Simulation summary

Pd2Ag7 (P-31m), (10-10) surface, 17.0 Å film / r2SCAN / surface energy σ: 1.2 J/m2
CoNi2Cu2Al5 (P4mm) / LDA / density of states N(E) averaged over approximately E_F ± 0.2 eV: 0.386 states/eV per atom / largest single-site spin moment (m_max): 0.337 Bohr magnetons
monoclinic Ga2InAs2Sb (#8), neutral H_i, 36-site supercell, all Δμ = 0 relative to the elemental phases / PBEsol / energy of formation: 1.4 eV
tetragonal palladium silver selenide Pd2AgSe4 (#141), In_Ag, site fraction 1/4 / HISS / density of states N(E) averaged over approximately E_F ± 0.4 eV: 0.440 states/eV per atom
tetragonal CrNi2Rh intermetallic (#123) / LDA / net magnetic moment μ: 0.4 μB/atom
KAg3Te2 (C2/m), (110) surface, 8.6 Å film / HSE06 / electron affinity χ: 2.9 eV
cubic ZrPtPd4 intermetallic (#216) / r2SCAN / formation energy: -0.4 eV/atom
tetragonal Sc3AgIn2 intermetallic (#123), (110) facet, 4.7 Å thick film / HSE06 / calculated band gap: 0.0 eV
Te2Se, neutral V_Te (6-fold site) in a sheet, supercell of 48 atoms / HSE06 (remark: doubtful: the cells may differ in a second way, such as a distortion that only some of them made, so their differences needn't come from the stated change) / electron affinity χ: 4.6 eV
orthorhombic TaYN2O(010) surface (#26), 10.9 Å thick film / HISS / ionization potential (IP): 5.9 eV
TaNbRu5Co (P4/mmm), Pt substituting for Co, 1 in 4 / HSE06 / density of states N(E) averaged over approximately E_F ± 0.4 eV: 0.803 states/eV per atom
tetragonal Co2Al3 intermetallic (#139), (101) facet, 8.6 Å thick film / LDA (remark: doubtful: it includes the strain energy of another functional's geometry) / surface energy σ: 2.7 J/m2
KIBr2 (R-3m), Se substituting for Br, 1 in 14 / DD-r²SCANH (remark: doubtful) / calculated largest energy gap near the Fermi level: 2.810 eV
V3AsN (Cmcm), (110) surface, 11.7 Å film / HSE06 / WF: 3.8 eV
Sr2InSn (P21/m) / MACE-MPA-0 (machine-learned potential) (remark: without LO-TO splitting) / highest-frequency Γ mode without LO–TO splitting: 122 cm^-1
Sc3In3Ga2N8 (P2/m), neutral Sc vacancy (site 2 of 2), 32-atom cell / LDA (VWN) (remark: doubtful: the moment doesn't fit the electron count, so bands are partly filled on this k-mesh) / net μ_spin per cell: 0.660 Bohr magnetons / largest single-site spin moment (m_max): 0.050 Bohr magnetons
monoclinic ReMoS3Te (#6), 2D form, 1L / r²SCAN+D3(BJ) / cleavage energy: 0.5 J/m2
W2AlInO8 (Cm) / r2SCAN / cell volume per atom: 11 Å³ per atom
tetragonal Sr8ZnBi5 intermetallic (#82), neutral Bi_i, supercell of 28 atoms / optPBE-vdW (remark: doubtful: a label or description may not fit the structure that was computed) / density of states N(E) averaged over approximately E_F ± 0.4 eV: 0.252 states/eV per atom
monoclinic vanadium tantalum niobium carbide V2TaNb2C5 (#12) / SG4 / density of states N(E) averaged over approximately E_F ± 0.2 eV: 0.360 states/eV per atom
monoclinic Ba2Al intermetallic (#12), (110) facet, 8.8 Å thick film / PBEsol (remark: doubtful: a label or description may not fit the structure that was computed) / surface energy σ: 0.3 J/m2
trigonal tantalum gallium nitride Ta10Ga6N (#162), Al_Ga, site fraction 1/12 / r²SCAN+SOC (remark: doubtful: the average over energy may be far from the value at the Fermi level itself, and can even change the other way) / density of states N(E) averaged over approximately E_F ± 0.4 eV: 0.367 states/eV per atom
cubic scandium aluminum oxide Sc6Al2O (#225), N_O, site fraction 1/4 / r2SCAN / substitution energy: 2.0 eV
rhombohedral Mg3Ga intermetallic (#166), (0001) facet, 9.9 Å thick film / HSE06 (remark: doubtful: the k-mesh, or the interpolation on it, may be too coarse) / density of states N(E) averaged over approximately E_F ± 0.2 eV: 0.427 states/eV per atom